Computed values

formula, space group, case, functional, remark, result
MgRu2O8, P1, -, r²SCAN+rVV10, "may be too low, without LO-TO splitting", highest phonon frequency 978 cm-1
PtNi7Si8, "P-1, No. 2", -, r²SCAN, -, highest phonon frequency 434 cm-1; mean phonon frequency 253 cm-1; Debye temperature of the mean phonon frequency 486 K; widest phonon gap 11 cm-1; zero point energy 47.1 meV/atom; isochoric specific heat at 298 K 0.419 J/(g K)
Ag2RuF6, C2/m, -, r²SCAN, has imaginary modes, most imaginary phonon frequency -15 cm-1; highest phonon frequency 632 cm-1; highest longitudinal phonon frequency at gamma 632 cm-1
elpasolite FeNaK2F6, -, -, r²SCAN+U, has imaginary modes; without LO-TO splitting, highest zone-center phonon 549 cm-1
Cd3O2Cl2, P21/c, electrons, HSE06 + spin-orbit coupling, -, Seebeck coefficient at 300 K (doping 1e+18 per cm³) -319 μV/K; Seebeck coefficient at 300 K (doping 1e+19 per cm³) -140 μV/K; Seebeck coefficient at 300 K (doping 1e+20 per cm³) -37 μV/K
Ag3VTe4, P-43m, -, r²SCAN and r²SCAN+rVV10, -, electronic permittivity 8.23; ionic permittivity 1.04; refractive index 2.87; birefringence 0.000; reflectance below the gap 0.233; electronic polarisability 42.5 Å³ per formula unit
Ba2Si, "Pnma, No. 62", calculated at 300 K, r²SCAN, -, frequency below which heat is carried (50%) 30 cm-1; frequency below which heat is carried (90%) 86 cm-1
VCu3O6, "Cmc21, No. 36", -, r²SCAN and HSE06, -, largest shear thickness coupling k2 1.6 %; largest clamped film e31f 0.75 C/m²; largest harvesting figure 4.3 GPa